DFT results

We ran r2SCAN meta-GGA on MnCo2Pd [P4mm] and found that its DOS near EF (about ±0.2 eV) is 0.587 states/eV per atom, its Fermi velocity averaged over the Fermi surface is 3.589 10⁵ m/s, its spin polarization near the Fermi level is -50.81 % and its highest spin moment of any atom is 3.715 μ_B.
When Sc3InAlN5 [I4mm] (+2% biaxial strain in the (110) plane) is calculated with DFT (PBEsol), the lattice parameter along the a axis is 3.163 Å, the cell parameter along the c axis is 22.68 Å, the theoretical density is 5.079 g cm⁻³, the mean NN distance is 2.134 Å, the shortest bond length from N to its first coordination sphere is 2.045 Å and the longest N bond length in the first coordination shell is 2.500 Å.
When cubic HfO2 [Fm-3m] is calculated with r2SCAN meta-GGA, the reciprocal of the direction-averaged inverse hole effective mass is 0.711 m_0.
We ran r2SCAN+D3(BJ) on TaMo3S8 [P-6m2] and found that its lattice parameter along the a axis is 3.209 Å, its cell parameter along the c axis is 24.58 Å, its theoretical density is 5.495 g cm⁻³, its mean NN distance is 2.417 Å, its shortest bond length from S to its first coordination sphere is 2.409 Å and its longest S bond length in the first coordination shell is 2.440 Å.
When ZrPdSn [F-43m] (under biaxial strain of +0.75% in the (111) plane) is calculated with MACE-MPA-0 (machine-learned potential), the ΔE vs. the undeformed cell is 1.546 meV atom⁻¹ and the avg. in-plane stress (+ = tension) is 1.497 GPa.
When Ag2PbO2 [C2/c] is calculated with HSE06@PBE, the calculated minimum vertical band gap is 2.703 eV.
When Cr2Ag10Al3 [Immm] is calculated with DFT (PBE), the lattice parameter along the a axis is 4.036 Å, the b lattice parameter is 8.695 Å and the cell parameter along the c axis is 14.54 Å.
When ZrOS [P213] (+0.75% biaxial strain in the (001) plane) is calculated with PET-OMAD-S (machine-learned potential), the ΔE vs. the undeformed cell is 1.060 meV atom⁻¹ and the avg. in-plane stress (+ = tension) is 1.497 GPa.
When a nanosheet of HgSnBr6 is calculated with HSE06 hybrid DFT, the calculated band-gap energy is 2.9 eV.
We ran DFT (PBE) on HfMn [P-6m2] and found that its net magnetic moment μ is 0.0 μ_B/atom.
We ran DFT (PBE) on NiCu3 [Pmmm] and found that its longest Cu bond length in the first coordination shell is 2.594 Å.
When Ag3SbO4 [P-43n] is calculated with DFT (PBE), the calculated band-gap energy is 0.0 eV.